{"formula": "pyroxene-type GaBiO3", "case": "-2.4% uniaxial deformation along [001]", "xc": "DD-r2SCANH", "theoretical direct gap E_g,dir [eV]": 3.894}
{"formula": "NaKHOCl", "sg": "#6", "xc": "r2SCAN+D3(BJ)", "remark": "doubtful", "orientationally averaged effective hole mass (harmonic average) [m₀]": 3.572}
{"formula": "CaHfN2", "sg": "R-3m", "xc": "GGA-PBEsol", "electronic density of states near the Fermi level (within about 0.2 eV) [states/eV per atom]": 0.508, "mean carrier speed at the Fermi energy [10⁵ m/s]": 3.158}
{"formula": "Cd4ZnSeTe4", "sg": "I-4m2", "xc": "GGA-PBEsol", "theoretical direct gap E_g,dir [eV]": 0.588}